Computed values

Calculations on silicon dangling bond backed by one germanium, one oxygen and one silicon atom near the interface of HfO2/SiO2 on Si0.75Ge0.25(001) strained to the silicon lattice (0.6 Å into the Si0.75Ge0.25 from interface 1, the upper (001) face of Si0.75Ge0.25 against SiO2, total charge 0, reaction: Si-H + HF → Si-F + H2) with DFT-HSE06 (remark: one path at one site in one model; not checked against measurements) yield a ΔE_rxn of -1.55 eV.